Crystal  Symmetry  Functional  Remark  Result
C12H8CdN4O2  P21/c  r²SCAN+rVV10  -  stiffness matrix element C46 15.2 GPa
Zr3Co  Cmcm  r²SCAN  -  stiffness matrix element C44 43.9 GPa; stiffness matrix element C55 44.0 GPa; stiffness matrix element C66 38.6 GPa
Y2Ni3RhGe4  P-4m2  r²SCAN  -  stiffness matrix element C11 217 GPa; stiffness matrix element C12 72.5 GPa; stiffness matrix element C13 113 GPa; stiffness matrix element C33 210 GPa; stiffness matrix element C44 74.5 GPa; stiffness matrix element C66 49.6 GPa
Sc3SiN  Cmcm  r²SCAN  -  stiffness matrix element C44 95.5 GPa; stiffness matrix element C55 93.9 GPa; stiffness matrix element C66 94.4 GPa
CuCrTaS4  Imma  r²SCAN  -  stiffness matrix element C44 45.6 GPa; stiffness matrix element C55 46.1 GPa; stiffness matrix element C66 37.0 GPa
MgFeF4  P-1  r²SCAN+U  -  stiffness matrix element C24 -20.5 GPa; stiffness matrix element C25 -1.3 GPa; stiffness matrix element C26 -8.7 GPa; stiffness matrix element C34 -11.7 GPa; stiffness matrix element C35 3.9 GPa; stiffness matrix element C36 -13.4 GPa
SrV3O7  Pmmn  r²SCAN+U  -  stiffness matrix element C11 184 GPa; stiffness matrix element C12 35.8 GPa; stiffness matrix element C13 23.2 GPa; stiffness matrix element C22 221 GPa; stiffness matrix element C23 41.2 GPa; stiffness matrix element C33 35.9 GPa
ordered CoSe0.5S0.5  P2  r²SCAN+rVV10  -  stiffness matrix element C11 94.8 GPa; stiffness matrix element C12 13.1 GPa; stiffness matrix element C13 12.1 GPa; stiffness matrix element C22 34.1 GPa; stiffness matrix element C23 9.4 GPa; stiffness matrix element C33 68.2 GPa
AgTiO3  P-1  r²SCAN  -  stiffness matrix element C11 285 GPa; stiffness matrix element C12 98.3 GPa; stiffness matrix element C13 104 GPa; stiffness matrix element C22 149 GPa; stiffness matrix element C23 77.7 GPa; stiffness matrix element C33 177 GPa
Hf2Si  I4/mcm  r²SCAN  -  stiffness matrix element C11 275 GPa; stiffness matrix element C12 89.2 GPa; stiffness matrix element C13 79.4 GPa; stiffness matrix element C33 288 GPa; stiffness matrix element C44 129 GPa; stiffness matrix element C66 97.0 GPa
La2MgPtO6  R-3  r²SCAN  -  stiffness matrix element C15 14.1 GPa
Sr3SeO6  P21/c  r²SCAN  -  stiffness matrix element C46 11.8 GPa
TiV2Se4  C2/m  r²SCAN  -  stiffness matrix element C44 54.9 GPa; stiffness matrix element C55 47.8 GPa; stiffness matrix element C66 48.7 GPa; stiffness matrix element C15 -10.5 GPa; stiffness matrix element C25 17.2 GPa; stiffness matrix element C35 21.7 GPa
Rb3GaF6  P-1  r²SCAN  -  stiffness matrix element C44 7.9 GPa; stiffness matrix element C55 16.3 GPa; stiffness matrix element C66 14.6 GPa; stiffness matrix element C14 1.6 GPa; stiffness matrix element C15 3.4 GPa; stiffness matrix element C16 9.6 GPa
CaHg2  P6/mmm  r²SCAN  -  stiffness matrix element C11 105 GPa; stiffness matrix element C12 53.4 GPa; stiffness matrix element C13 21.3 GPa; stiffness matrix element C33 51.5 GPa; stiffness matrix element C44 13.7 GPa
Y3MgAg3In2  Amm2  r²SCAN  -  stiffness matrix element C11 80.2 GPa; stiffness matrix element C12 68.7 GPa; stiffness matrix element C13 62.2 GPa; stiffness matrix element C22 111 GPa; stiffness matrix element C23 43.5 GPa; stiffness matrix element C33 113 GPa
Mg8Rh2Ir  C2/m  r²SCAN  -  stiffness matrix element C46 16.1 GPa
Zr5Ir  C2/m  r²SCAN  -  stiffness matrix element C11 184 GPa; stiffness matrix element C12 88.3 GPa; stiffness matrix element C13 64.2 GPa; stiffness matrix element C22 159 GPa; stiffness matrix element C23 76.6 GPa; stiffness matrix element C33 155 GPa
MnIn2HfO6  R3  r²SCAN+U  -  stiffness matrix element C11 285 GPa; stiffness matrix element C12 154 GPa; stiffness matrix element C13 113 GPa; stiffness matrix element C33 221 GPa; stiffness matrix element C44 57.3 GPa; stiffness matrix element C14 12.0 GPa
Sr3Ga2  C2/c  r²SCAN  -  stiffness matrix element C11 46.5 GPa; stiffness matrix element C12 15.5 GPa; stiffness matrix element C13 21.1 GPa; stiffness matrix element C22 40.1 GPa; stiffness matrix element C23 18.8 GPa; stiffness matrix element C33 52.1 GPa
La2MnZnN  P4/mmm  r²SCAN  -  stiffness matrix element C11 154 GPa; stiffness matrix element C12 32.3 GPa; stiffness matrix element C13 38.0 GPa; stiffness matrix element C33 204 GPa; stiffness matrix element C44 48.5 GPa; stiffness matrix element C66 26.2 GPa
Zr2TaTe6  C2/m  r²SCAN+rVV10  -  stiffness matrix element C11 39.6 GPa; stiffness matrix element C12 17.2 GPa; stiffness matrix element C13 14.9 GPa; stiffness matrix element C22 85.5 GPa; stiffness matrix element C23 12.5 GPa; stiffness matrix element C33 76.3 GPa
LaScO2Te  Cmcm  r²SCAN  elastically unstable  stiffness matrix element C11 153 GPa; stiffness matrix element C12 37.7 GPa; stiffness matrix element C13 62.1 GPa; stiffness matrix element C22 110 GPa; stiffness matrix element C23 40.7 GPa; stiffness matrix element C33 160 GPa
Ti6P2O  C2/m  r²SCAN  -  stiffness matrix element C46 6.4 GPa